{"formula": "β-Si₃N₄", "sg": "P6₃/m", "case": "H–O defect pair (Hᵢ–Oᵢ), net spin moment: 0 μB for charge +1, 1 μB for charge 0", "xc": "r2SCAN", "remark": "one charge is never the lowest (negative U); this method missed its lab check", "(+1/0) defect level above the top of the valence band [eV]": 0.35, "(+1/0) defect level below the bottom of the conduction band [eV]": 4.64}
{"formula": "alpha-As₂Se₃", "case": "Mg interstitial (Mgᵢ)", "xc": "HSE06", "remark": "not converged with the cell's size; a lower state may be missing; this method missed its lab check", "(+2/0) defect level above the top of the valence band [eV]": 1.48, "(+2/0) defect level below the bottom of the conduction band [eV]": 0.58}